{"formula": "carbon", "sg": "Fd-3m, No. 227", "case": "substitutional silver atom (AgC), charge +1, spin 1, about C3v symmetry, nucleus: C with 4 C at 1.48 to 1.56 Å, 1.48 Å from the atom with the most spin, mean of 6 alike", "xc": "PBEsol on HSE06 geometries", "isotropic HFCC for ¹³C [MHz]": -4.67, "anisotropic ¹³C HFC A_aniso (A∥ = A_iso + 2A_aniso) [MHz]": 0.98, "local spin population from Voronoi analysis [electrons]": 0.016}
{"formula": "4H-SiC", "sg": "P63mc", "case": "Re on Si's site, 4H polytype, charge 0, spin 1/2, on the hexagonal site of Si, about Cs symmetry, nucleus: C with 3 Si at 1.86 to 1.87 Å and 1 Re at 2.01 Å, 2.01 Å from the atom with the most spin", "xc": "PBEsol on HSE06 geometries", "remark": "a mean over unlike nuclei or directions", "isotropic HFCC for ¹³C [MHz]": -8.49, "anisotropic ¹³C HFC A_aniso (A∥ = A_iso + 2A_aniso) [MHz]": 3.00, "local spin population from Voronoi analysis [electrons]": 0.043}
{"formula": "alpha-aluminum(III) oxide", "sg": "R-3c, No. 167", "case": "carbon replacing oxygen adjacent to calcium replacing aluminum (CO–CaAl), charge -1, spin 1, about C1 symmetry, nucleus: C with 3 Al at 1.91 to 2.08 Å and 1 Ca at 2.34 Å, part of the defect and with the most spin", "xc": "DD-PBE0 on HSE06 geometries", "isotropic HFCC for ¹³C [MHz]": 26.8, "anisotropic ¹³C HFC A_aniso (A∥ = A_iso + 2A_aniso) [MHz]": -35.7, "local spin population from Voronoi analysis [electrons]": 1.512}